{"compound": "HgLi4Rh2Si", "space_group": "R3m", "system": "germanium substitutional on silicon, 1 in 4", "method": "PBE", "remark": "doubtful: it includes the strain energy of another functional's geometry", "substitution energy [eV]": 0.26}
{"compound": "SnSi4Ge5", "space_group": "Cm", "system": "Al substituting for Si (site 4 of 4), 1 in 12", "method": "PET-OMAD-S (machine-learned potential)", "substitution energy [eV]": 0.13}